{"compound": "Ru(0001) surface under thermal ALD of Ru with [RuCl₂(CO)₃]2 and B₂H₆ supplied in turn", "system": "doses: 10 Pa for 2 s then 100 Pa for 10 s, with 5 s purges", "method": "a mean-field microkinetic model on optB88-vdW//rev-vdW-DF2 (worse than guessing on published processes)", "remark": "this model missed its lab check; the model has no sink for the precursor's carbon, so any that stays limits growth", "ALD window start temperature (temperature scan 50 to 400 °C) [°C]": 100}